First-principles data

DFT (r2SCAN) gives Ga3RuY3Si2 in P-62m an Y 4d partial density of states at the Fermi level per eV per Y atom of 0.41, a Ru 4d partial density of states at the Fermi level per eV per Ru atom of 0.53, a Ga 4s partial density of states at the Fermi level per eV per Ga atom of 0.031, a Ga 4p partial density of states at the Fermi level per eV per Ga atom of 0.22 and a Si 3p partial density of states at the Fermi level per eV per Si atom of 0.14.

DFT (r2SCAN) gives Hf2GaAl in Amm2 a Hf 5d partial density of states at the Fermi level per eV per Hf atom of 0.80, a Ga 4s partial density of states at the Fermi level per eV per Ga atom of 0.016, a Ga 4p partial density of states at the Fermi level per eV per Ga atom of 0.17 and an Al 3p partial density of states at the Fermi level per eV per Al atom of 0.16.

DFT (r2SCAN) gives Zr3C2Sb in P6_3/mmc a Zr 4d partial density of states at the Fermi level per eV per Zr atom of 0.43, a C 2p partial density of states at the Fermi level per eV per C atom of 0.084, a Sb 5s partial density of states at the Fermi level per eV per Sb atom of 0.022 and a Sb 5p partial density of states at the Fermi level per eV per Sb atom of 0.59.

DFT (r2SCAN) gives Sn2InIr2RhY3 in Amm2 an Y 4d partial density of states at the Fermi level per eV per Y atom of 0.84, a Rh 4d partial density of states at the Fermi level per eV per Rh atom of 0.54, an Ir 5d partial density of states at the Fermi level per eV per Ir atom of 0.52, an In 5s partial density of states at the Fermi level per eV per In atom of 0.029, an In 5p partial density of states at the Fermi level per eV per In atom of 0.85 and a Sn 5s partial density of states at the Fermi level per eV per Sn atom of 0.033.

DFT (r2SCAN) predicts that Sc5Ga2Bi in I4/mcm has a Sc 3d partial density of states at the Fermi level per eV per Sc atom of 1.16, a Ga 4s partial density of states at the Fermi level per eV per Ga atom of 0.009, a Ga 4p partial density of states at the Fermi level per eV per Ga atom of 0.18, a Bi 6s partial density of states at the Fermi level per eV per Bi atom of 0.004 and a Bi 6p partial density of states at the Fermi level per eV per Bi atom of 0.042.

DFT (r2SCAN) gives Au3NbTi4 in P4/mmm a Ti 3d partial density of states at the Fermi level per eV per Ti atom of 1.16, a Nb 4d partial density of states at the Fermi level per eV per Nb atom of 0.86 and an Au 5d partial density of states at the Fermi level per eV per Au atom of 0.12.

DFT (r2SCAN) predicts that Sc6RhTe2 in P-62m has a Sc 3d partial density of states at the Fermi level per eV per Sc atom of 1.10, a Rh 4d partial density of states at the Fermi level per eV per Rh atom of 0.40, a Te 5s partial density of states at the Fermi level per eV per Te atom of 0.007 and a Te 5p partial density of states at the Fermi level per eV per Te atom of 0.060.

DFT (r2SCAN) predicts that Ce4O4Se3 in Amm2 has a Ce 5d partial density of states at the Fermi level per eV per Ce atom of 0.016, a Ce 4f partial density of states at the Fermi level per eV per Ce atom of 0.94, an O 2p partial density of states at the Fermi level per eV per O atom of 0.010 and a Se 4p partial density of states at the Fermi level per eV per Se atom of 0.056.

DFT (r2SCAN) predicts that ordered MgIn1.75Ga0.25 in P-1 has an In 5s partial density of states at the Fermi level per eV per In atom of 0.13, an In 5p partial density of states at the Fermi level per eV per In atom of 0.33, a Ga 4s partial density of states at the Fermi level per eV per Ga atom of 0.13 and a Ga 4p partial density of states at the Fermi level per eV per Ga atom of 0.34.

DFT (r2SCAN) predicts that Ru4Zr3Y in R-3m has an Y 4d partial density of states at the Fermi level per eV per Y atom of 0.15, a Zr 4d partial density of states at the Fermi level per eV per Zr atom of 0.21 and a Ru 4d partial density of states at the Fermi level per eV per Ru atom of 0.19.

r²SCAN+U+rVV10 predicts that RbV4Cl11 in Pmma has a V 3d partial density of states at the Fermi level per eV per V atom of 0.56 and a Cl 3p partial density of states at the Fermi level per eV per Cl atom of 0.039.

r²SCAN+rVV10 predicts that Ti2ScTe4 in C2/m has a Sc 3d partial density of states at the Fermi level per eV per Sc atom of 0.55, a Ti 3d partial density of states at the Fermi level per eV per Ti atom of 0.97, a Te 5s partial density of states at the Fermi level per eV per Te atom of 0.003 and a Te 5p partial density of states at the Fermi level per eV per Te atom of 0.048.

DFT (r2SCAN) gives Ga2YGe in P4/mmm an Y 4d partial density of states at the Fermi level per eV per Y atom of 0.39, a Ga 4s partial density of states at the Fermi level per eV per Ga atom of 0.088, a Ga 4p partial density of states at the Fermi level per eV per Ga atom of 0.29, a Ge 4s partial density of states at the Fermi level per eV per Ge atom of 0.073 and a Ge 4p partial density of states at the Fermi level per eV per Ge atom of 0.28.

DFT (r2SCAN) predicts that Sn4Ag3Sr2Ge in P-4m2 has a Sr 4d partial density of states at the Fermi level per eV per Sr atom of 0.29, an Ag 4d partial density of states at the Fermi level per eV per Ag atom of 0.067, a Sn 5s partial density of states at the Fermi level per eV per Sn atom of 0.054, a Sn 5p partial density of states at the Fermi level per eV per Sn atom of 0.51, a Ge 4s partial density of states at the Fermi level per eV per Ge atom of 0.096 and a Ge 4p partial density of states at the Fermi level per eV per Ge atom of 0.19.

DFT (r2SCAN) predicts that Ti5C4O in C2/m has a Ti 3d partial density of states at the Fermi level per eV per Ti atom of 0.48, a C 2p partial density of states at the Fermi level per eV per C atom of 0.11 and an O 2p partial density of states at the Fermi level per eV per O atom of 0.11.

DFT (r2SCAN) gives Cu3Ir2Hf4 in P-3m1 a Hf 5d partial density of states at the Fermi level per eV per Hf atom of 0.69, an Ir 5d partial density of states at the Fermi level per eV per Ir atom of 0.22 and a Cu 3d partial density of states at the Fermi level per eV per Cu atom of 0.11.